r2SCAN on HSE06 geometries gives a native C interstitial next to vanadium substituting for Si in 4H-silicon carbide in P63mc, No. 186 (4H polytype, charge +2, spin 1/2, on the quasi-cubic site of Si, about Cs symmetry, nucleus: Si with 4 C at 1.86 to 1.92 Å, 3.55 Å from the atom with the most spin, mean of 2 alike) (remark: the isotropic part lacks core polarization) an isotropic hyperfine interaction with the ²⁹Si nucleus of -64.5 MHz and an A_dip(²⁹Si) (A∥ = A_iso + 2A_dip) of -6.07 MHz.